First-principles data

At the r²SCAN with HSE06's shift level, glassy GeSbTe (atomic ratio Ge:Sb:Te = 32:37:31) (remark: a learned potential made the glass; this method failed a lab check: Tauc gap, between like materials) shows a calculated Tauc-plot optical bandgap of 0.317 eV.
At the r²SCAN+rVV10 shifted to the HSE06 gap level, C31H16BF13N2 in P1 shows a n at 589 nm of 2.98.
At the r²SCAN with HSE06 band edges level, the Cl_F defect in IrF3 in R-3c (at the allowed chemical potentials that minimize its formation energy) shows an E_f(q = 0, E_F = E_VBM) of 0.70 eV.
At the r²SCAN+rVV10 with HSE06 band edges level, Pm-3m Pd3Sn(111) on R-3m Ge4As2Te7(0001) (remark: this method failed a lab check: a barrier's change between two metals on one substrate) shows an E_c − E_F at the interface of 0.05 eV.
At the r²SCAN+rVV10 level, Sr4PaN4 in C2/m shows a cell volume per atom of 20.2 Å^3/atom.
According to r²SCAN+rVV10 with HSE06 band edges, a film of R-3c AlF3(10-14) on Fm-3m PbS(110) (remark: this method missed its lab check) has a conduction band discontinuity ΔE_c (positive if higher in AlF3) of 3.55 eV.
At the HSE06 level, the V_Ge defect in LaInGeS4 in P21 shows a (+4/+2) charge transition level above the VBM of 0.26 eV, a (+4/+2) charge transition level below the CBM of 1.91 eV and a (-1/-2) charge transition level above the VBM of 0.50 eV.
According to r2SCAN, the 197Au Mössbauer spectrum of Y4AuTeS2 in P2/m has an Au quadrupole splitting of -3.32 mm/s, an electric field gradient (EFG) V_zz at gold nuclei of -31.2 ×10²¹ V/m² and a gold electric field gradient (EFG) asymmetry parameter of 0.15.
At the r2SCAN level, the 197Au Mössbauer spectrum of Ca4AuGe3 in Pmm2 shows an Au quadrupole splitting of 3.66 mm/s, an electric field gradient (EFG) V_zz at gold nuclei of 31.2 ×10²¹ V/m² and a gold electric field gradient (EFG) asymmetry parameter of 0.81.
According to r²SCAN + SOC, Fe2O(CO3)2 in C2/c has a MAE per unit volume of 0.012 MJ/m³ and a MAE of 0.0051 meV per magnetic atom.
At the r2SCAN level, the 197Au Mössbauer spectrum of NbPd6Au in P4/mmm shows an Au quadrupole splitting of 0.43 mm/s, an electric field gradient (EFG) V_zz at gold nuclei of 4.09 ×10²¹ V/m² and a gold electric field gradient (EFG) asymmetry parameter of 0.00.
At the HSE06 level, the H_i defect in RhGeTe3 in R-3 shows a (+1/0) charge transition level above the VBM of 0.28 eV, a (+1/0) charge transition level below the CBM of 0.31 eV, a (0/-1) charge transition level above the VBM of 0.36 eV and a (0/-1) charge transition level below the CBM of 0.23 eV.
At the r2SCAN level, CaCu5-type LaCo5 shows a ρλ product along the least favorable axis of 13.0 ×10⁻¹⁶ Ω m² and a transport spin polarization of 34 %.
According to r2SCAN, Gd3MgO in Pm-3m has an energy above hull (E_hull) of 24 meV per atom, an electronic density of states at the Fermi level N(E_F) of 0.65 per eV per atom and a Sommerfeld parameter γ from the bare DOS at E_F of 7.70 mJ/(mol K²).
At the r²SCAN shifted to the HSE06 gap level, Li2IrO3 in C2/c shows a refractive index in the long-wavelength limit of 2.65, a high-frequency dielectric constant ε_∞ of 7.05, a n at 589 nm of 3.24, a Δn (long-wavelength limit) of 0.496, a Δn at 589 nm of 1.700 and a direct optical absorption onset E_onset at 1 μm⁻¹ of 1.73 eV.
At the r2SCAN level, GdTi2O5 in Pbam shows a Weiss temperature of -8.6 K.